Simulation summary

r2SCAN+rVV10 predicts that BeSe (110) [F-43m]/BaSnO3 (110) [Pm-3m] has a work of separation of 1.26 J/m², a shortest distance across of 1.51 Å and an interface dipole of 0.775 eV.